DFT results

formula & space group & case & method & remark & result \\
\hline
MoSeTe & R3m & - & HSE06 & - & calculated bandgap 0.99 eV \\
indium oxide fluoride (InOF) & Fddd & shear strain of +4.5% between the [100] and [010] directions & PBE & - & calculated minimum direct band gap 1.490 eV \\
LuIn$_{2}$Si & P4/mmm & - & PBE & - & average v$_{F}$ 7.374 10⁵ m/s \\
BaNi$_{9}$Sb$_{5}$ & P6$_{3}$/mmc & - & PBE & - & enthalpy of formation -0.32 eV/atom \\
AgAl & R$\bar{3}$m & biaxially strained by +2.4% in the (0001) plane & PBEsol & - & atomic volume 16.8 Å³ per atom \\
defect chalcopyrite HgAl$_{2}$Se$_{4}$ & - & biaxially strained by -1.5% in the (110) plane & WC & - & calculated bandgap 1.35 eV \\
TiGeO4 & F-43m & - & rigid-ion Morse (force field) & - & wavenumber of the lowest-lying optical phonon at the Brillouin zone centre (negative if imaginary) 90.14 1/cm \\
Hf2TiO6 & P-3m1 & - & PBE & doubtful: it includes the strain energy of another functional's geometry & enthalpy of formation -3.25 eV/atom \\
TiSiO4 & F-43m & - & SevenNet-l3i5+D3(BJ) (machine-learned potential) & - & VRH shear modulus G 23.50 GPa; Young's modulus (Voigt–Reuss–Hill average) 65.68 GPa; elastic tensor component C$_{11}$ 126.9 GPa; elastic tensor component C$_{12}$ 96.33 GPa; elastic tensor component C$_{44}$ 31.38 GPa; Poisson's ratio (Voigt–Reuss–Hill average) 0.397 \\
Pb$_{3}$HfTi$_{2}$O$_{9}$ & Cmmm & P = 12 GPa & r2SCAN & - & atomic volume 12.1 Å³ per atom \\
SrHfZn$_{2}$ & P4/mmm & -2% strain applied along the [001] axis & r2SCAN & - & average DOS within approximately ±0.2 eV of the Fermi level 0.473 states/eV per atom \\
MgLaGa & P$\bar{6}$2m & cell parameters taken from MgGdGa & PBEsol & - & average nearest-neighbour interatomic distance 2.903 Å; avg. NN distance at the La site (15 neighbors) 3.391 Å \\
cadmium pyroborate (Cd$_{2}$B$_{2}$O$_{5}$) & P$\bar{1}$ & biaxially strained by +0.5% in the (010) plane & PBE & - & E$_{strained}$ − E$_{unstrained}$ 0.248 meV per atom; average in-plane stress (tensile positive) 0.729 GPa \\
B$_{5}$N$_{2}$P$_{2}$As & Cm & - & PBE & - & enthalpy of formation -0.22 eV/atom \\
Na3NbO8 & I-42m & - & PBE & - & calculated minimum direct band gap 2.771 eV \\
Ge2Sb2Se2Te3 & Cm & +0.5% uniaxial strain along [100] & r2SCAN & - & cell parameter a 13.58 Å; cell length b 5.910 Å; c-axis lattice parameter 9.655 Å; mass per unit volume 5.604 g/cm3; average nearest-neighbour interatomic distance 2.713 Å; minimum first-shell coordination distance d$_{min}$ of Sb 2.710 Å \\
ordered HgS$_{0.5}$Te$_{0.5}$ & P$\bar{4}$m2 & - & Stillinger-Weber (force field) & without LO-TO splitting & highest Γ-point phonon frequency 332 1/cm \\
TiPt$_{3}$Si$_{4}$ & Pm & P = 4.5 GPa & PBE & - & distance from Pt to its farthest first-shell neighbor 3.025 Å; volumetric change -2.719 % \\
WMo3S8 & Imm2 & +1.6% biaxial strain in the (010) plane, other dimensions held & PBE+D3(BJ) & - & calculated minimum direct band gap 1.339 eV \\
Pb6GaBi & R-3m & - & PET-OMat-S (machine-learned potential) & - & elastic tensor component C$_{11}$ 43.91 GPa; elastic tensor component C$_{12}$ 31.98 GPa; elastic tensor component C$_{13}$ 30.65 GPa; elastic tensor component C$_{33}$ 33.82 GPa; elastic tensor component C$_{44}$ 3.58 GPa \\
InGaAl2N4 & Pm & - & PBEsol & without LO-TO splitting & highest Γ-point phonon frequency 721 1/cm \\
cubic strontium zirconium trioxide & - & - & PET-MAD-S 1.6 (machine-learned potential) & - & wavenumber of the lowest-lying optical phonon at the Brillouin zone centre (negative if imaginary) -72.11 1/cm \\
Au$_{3}$Cu$_{4}$ & Imm2 & biaxially strained by -2% in the (001) plane & PBEsol & - & cell parameter a 2.713 Å; cell length b 3.404 Å; c-axis lattice parameter 20.79 Å; mass per unit volume 14.62 g/cm3; average nearest-neighbour interatomic distance 2.581 Å; minimum first-shell coordination distance d$_{min}$ of Cu 2.494 Å \\
ordered In$_{0.5}$Al$_{0.5}$N & P3m1 & +0.75% strain applied along the [0001] axis & PBEsol & - & atomic volume 12.9 Å³ per atom \\